Simulation summary

## Pt2Ni2SiGe3 (Pm), Pb substituting for Pt (next to 5 Ge, 4 Ni and 1 Si), 1 in 8
DFT-PBEsol results
substitution energy E_sub: 4.27 eV

## ZrTaB4 (P6/mmm), neutral O interstitial, 24-atom cell
DFT (LDA) results
DOS near EF (about ±0.4 eV): 0.210 states/eV per atom